First-principles data

Within r²SCAN, NiPd2WGe2 (space group P-4m2, No. 115) (at 12 GPa) is found to have a density of states within about 0.2 eV of the Fermi level of 0.942 states/eV per atom.

Within GGA-PBEsol, VMn2Sn (space group P4/mmm) (remark: doubtful) is found to have a density of 8.429 g/cm³, a mean distance to the nearest neighbour of 2.638 Å, a lattice constant a of 4.002 Å, a lattice constant c of 3.439 Å and a mean distance from the Sn site to its 8 nearest neighbours of 2.638 Å.